Calculated properties

Task: estimate the r²SCAN ΔSCF on HSE06 geometries result for a Hf atom (bonded to 6 O at 2.06 to 2.29 Å; 0.0 Å from the defect's centre; 2.0 Å into the amorphous HfO2 from the interface) at a regular Hf atom (as a self-trapping site) (charge -1; spin moment 1 μB; 2.0 Å into the amorphous HfO2 from the interface) in a stack of amorphous HfO2/amorphous SiO2 heterostructure (remark: atoms' shifts narrowly missed their lab check; one small model of the interface; the mean of any spin-split line; includes a wider rearrangement of the stack; the frozen core made Hf's shifts 21% too large in test molecules).
Answer: core-level Hf 4f binding-energy shift (relative to the same atom without the defect) -1.12 eV

Q: What does r²SCAN ΔSCF give for the F(O)–F(i) pair in monoclinic HfO2 (charge 0, on the O site with 3 Hf at 2.04 to 2.14 Å, atom: Hf with 6 O at 2.04 to 2.29 Å and 2 F at 2.27 to 2.47 Å, 2.3 Å from the defect) (remark: such values missed their lab check, which had only other elements; the frozen core may make Hf's shifts 10 to 20% too large)?
A: The core-level Hf 4f binding-energy shift (relative to the perfect crystal) is 0.58 eV, the initial-state part of the Hf 4f shift (relative to the perfect crystal) is 0.59 eV and the final-state (screening) part of the Hf 4f shift (relative to the perfect crystal) is -0.01 eV.

Task: estimate the HSE06 ΔSCF result for a Hf atom (bonded to 5 O at 2.02 to 2.46 Å and 1 Hf at 3.43 Å; 1.7 Å from the defect's centre; 4.4 Å into the amorphous HfO2 from the interface) at an O vacancy (charge 0; 3.1 Å into the amorphous HfO2 from the interface) in a stack of amorphous HfO2 on amorphous Al2O3 (remark: atoms' shifts narrowly missed their lab check; one small model of the interface; the frozen core made Hf's shifts 21% too large in test molecules).
Answer: core-level Hf 4f binding-energy shift (relative to the same atom without the defect) -0.42 eV